Simulation summary

crystal; symmetry; case; theory; remark; result
C15 HfZn2; Fd-3m; +0.8% biaxial strain in the (001) plane; PBEsol; -; "resistivity from phonons at 300 K (in the basal plane) 68.81 μΩ cm; resistivity from phonons at 300 K (along c) 76.24 μΩ cm; electron-phonon coupling constant λ 0.808; electrons' mean free path at 300 K 1.817 nm"
half-Heusler hafnium nickel tin; -; -; PET-OMAD-S (machine-learned potential); without LO-TO splitting; highest zone-center phonon 223 cm⁻¹
GaBPSb; P3m1; -4.5% uniaxial strain along [0001]; HSE06@PBE; -; theoretical band gap 1.0 eV
fluorite-type PtSn2; Fm-3m; -; SCAN; -; "density of states within about 0.2 eV of the Fermi level 0.291 states/eV per atom; mean Fermi velocity 9.233 10⁵ m/s"